Calculated properties

formula; space group; method; bulk elastic modulus [GPa]
CsKBa5Nb8O26; P4/mmm; r²SCAN; 64
Hf3SnC2; P63/mmc; r²SCAN; 170
LiScTi2O6; R3; r²SCAN; 151
Sr5Ta6O20; P-1; r²SCAN; 117
V2Fe3Co4Pd9; P4/mmm; r²SCAN; 189
Nb6RhGa; Pm-3; r²SCAN; 192
Hf5TiC6; C2/m; r²SCAN; 245
ZrCl4; P2/c; r2SCAN+rVV10; 13
Mg2RhCuSb2; I-42d; r2SCAN+rVV10; 92
ScHf2Ti6N9; P-31m; r²SCAN; 273
Dy3Os4Zn5Al7; P63/mmc; r²SCAN; 125
LaRhSi3; I4mm; r²SCAN; 122